DFT results

Fm-3m HoAs(100) on P31c Ge3N4(10-10) was studied in r2SCAN+rVV10, where its shortest nearest-neighbor distance across the interface equals 2.21 Å and its dipole-induced potential shift at the interface equals -0.71 eV.
rock-salt NdSb(100)/cubic SrTiO3(100) was studied in r2SCAN+rVV10, where its shortest nearest-neighbor distance across the interface equals 2.45 Å and its dipole-induced potential shift at the interface equals -0.10 eV.